dissociation of adsorbed Ir(CH2CHCH2)3 into adsorbed Ir(CH2CHCH2)2(CH2CHCH) and H on H-precovered Ir(211) (5.5 H atoms per nm²), in-plane cell area 1.82 nm² by harmonic transition-state theory on r2SCAN+rVV10//rev-vdW-DF2 (remark: the same calculation in rev-vdW-DF2 missed its lab check on clean surfaces' barriers; the barrier may be too high, as the path starts above the reactants' lowest state; may be too fast, as any rise to the separated fragments isn't counted) => 200 °C forward rate constant, log10(k/s⁻¹) 6.6, 300 °C forward rate constant, log10(k/s⁻¹) 7.8, 400 °C forward rate constant, log10(k/s⁻¹) 8.6
ZrC [Fm-3m], In on C's site by PBEsol on r2SCAN geometries (remark: not checked against measurements) => In impurity formation energy, referenced to bulk In and diamond 5.39 eV